G₀W₀@r²SCAN, with spin-orbit coupling where it matters, at 300 K run on KNbS2 (No. 160) finished: G0W0 electron density-of-states effective mass = 3.66 m0
G₀W₀@r²SCAN, with spin-orbit coupling where it matters, at 300 K run on K8Bi3Ta5O24 (No. 160), start: r²SCAN, carriers: electrons finished: G0W0 electron density-of-states effective mass = 0.46 m0